At the r²SCAN level, an O atom (bonded to 1 In, 1 Ga and 1 Zn; 3.21 Å from the defect) at an O vacancy holding two H (charge 0; as two H on metals; the missing O was bonded to 2 In and 1 Zn; nearest metals In at 2.1 Å, In at 2.5 Å, Zn at 2.5 Å, Zn at 2.6 Å and Zn at 3.7 Å) in amorphous InGaZnO4 of low density (4.75 g/cm³) (remark: not checked against measurements; a learned potential made the glass; with the core hole its sign may differ) shows a ΔEB(O 1s, initial state) with respect to the pristine-film O average of 0.15 eV and an O 1s binding energy shift in the initial-state approximation, relative to the same atom without the defect of 0.00 eV.